Calculated properties

| crystal | space group | theory | energy of formation [eV per atom] | observed |
|---|---|---|---|---|
| PbB4O7 | Pmn21 | vdW-DF-cx | -2.35 | formation enthalpy = -2858 kJ/mol (298 K) |